{"compound": "underdense amorphous InGaZnO₄ of density 4.75 g/cm³", "system": "Zn atom (bonded to 4 O; 2.68 Å from the defect) at an O vacancy holding two H (charge +2; as one H on metal and a hydroxyl; the missing O was bonded to 2 In and 1 Zn; nearest metals In at 2.0 Å, Zn at 2.5 Å, Zn at 2.8 Å, Zn at 3.7 Å and Ga at 4.0 Å)", "method": "HSE06 on r2SCAN geometries", "remark": "such values missed their lab check; a learned potential made the glass; includes a lasting rearrangement of the glass", "⁶⁷Zn NQCC (C_Q) [MHz]": 28.0}
{"compound": "amorphous Ga-Zn oxide (Ga:Zn = 5:1)", "system": "Zn atom (bonded to 5 O at 1.96 to 2.12 Å), defect-free, quenched sample 1", "method": "LAK on r2SCAN geometries", "remark": "such values missed their lab check; a learned potential made the glass", "⁶⁷Zn NQCC (C_Q) [MHz]": 28.3}